Simulation summary

theta-TaN (space group P-6m2) | vdW-DF | DOS within ~0.4 eV of E_F: 0.058 states/eV per atom
Hf1 Sb1 Ti2 (space group P2₁/m) | r2SCAN meta-GGA | atomic volume: 19.5 Å3/atom